Computed values

crystal & system & functional & remark & valence band maximum below the vacuum level [eV] \\
\hline
SnPtS$_{2}$Se$_{2}$ & nanosheet, +1.2% biaxial strain in its plane & RPBE & doubtful & 5.90 \\
Ti$_{2}$S$_{3}$Se & nanosheet, +2% uniaxial strain along a shortest lattice vector & r²SCAN & - & 6.62 \\
SnGeSb$_{4}$S$_{8}$ & nanosheet & PBEsol & - & 5.53 \\
arsenic(III) telluride & nanosheet, -1.5% uniaxial strain along a shortest lattice vector & HSE06 & - & 4.90 \\